Simulation summary

1. adsorbed AsH₃ on 4H-SiC(0001):OH with every surface Si site bearing one OH, coverage 1.02 per nm², intact: r²SCAN+rVV10 (remark: an idealized termination) smallest interatomic distance between non-bonded adsorbate As and surface O atoms 3.21 Å, largest adsorption-induced change in As-H bond length 0.003 Å